Calculated properties

monoclinic Ac$_{2}$Ge$_{2}$O$_{7}$ (space group P2$_{1}$/c, no. 14), (102) slab by DFT (r2SCAN) (remark: perhaps lowered by a distortion) => E$_{surf}$ 0.89 J m⁻²
orthorhombic Li$_{2}$Ti$_{2}$NbPd$_{2}$AuCdAl$_{2}$ (space group Imm2, no. 44) by B3LYP => V/N 16.5 Å3/atom
half-Heusler ZrPtSn by TASK => calculated energy difference ΔE$_{g}$ between the smallest direct and fundamental band gaps in TASK 0.93 eV
rhombohedral MgNi$_{4}$O$_{8}$ (space group R-3m, no. 166) by r²SCAN+U => calculated band gap 0.78 eV
Cu3HfO4 (space group C2/m) by DFT (r2SCAN) => net magnetization 0.00 Bohr magnetons per atom
rhombohedral YCo$_{4}$Sn$_{3}$Sb$_{9}$ (space group R3, no. 146), temperature: 300, bands: hse06, carriers: electrons, doping: 19 by strained cells' levels (r²SCAN, without spin-orbit coupling) => deformation potential constant E$_{1}$ for electrons 1.4 eV
SiBC2 (space group F-43m) by hybrid DFT (HSE06) => calculated band gap 2.90 eV
tetragonal ZnSiSb$_{2}$ (space group I-42d, no. 122) by r²SCANh => enthalpy of formation -0.05 eV atom⁻¹
Tb4FeCr3O12 (space group P21/c), (001) surface by r²SCAN+rVV10 => E$_{surf}$ 1.92 J m⁻²
tetragonal RbTlIn$_{2}$Se$_{4}$ (space group P4/nbm, no. 125) by r²SCAN+rVV10 => V/N 28.7 Å3/atom
rhombohedral beryllium titanate (space group R-3c, no. 167) by r²SCAN+rVV10 => V/N 9.0 Å3/atom
trigonal Hf$_{4}$Al$_{4}$C$_{7}$ (space group P-3m1, no. 164), spin-orbit: if heavy by Ziman's formula (on r²SCAN's electron-phonon coupling, with PBEsol's spin-orbit correction) => relative increase in electron-phonon resistivity with temperature at room temperature in r²SCAN (spin-orbit correction included, if any) 0.495 % per K